[r2SCAN+rVV10] unsupported 6-cation-layer (010) slab cleaved from ferroelectric o-Hf0.5Zr0.5O2 (Pca21), polar axis: c, ordering: alternate Hf and Zr planes, adsorbate loading per face: 3 H2O per 27 Å² (remark: not checked against measurements): (d_1,2 − d_bulk)/d_bulk for cation planes numbered from the surface (mean over both sides of the slab) = -0.9 %, (d_2,3 − d_bulk)/d_bulk for cation planes numbered from the surface (mean over both sides of the slab) = 0.1 %, (d_3,4 − d_bulk)/d_bulk for cation planes numbered from the surface (mean over both sides of the slab) = -0.1 %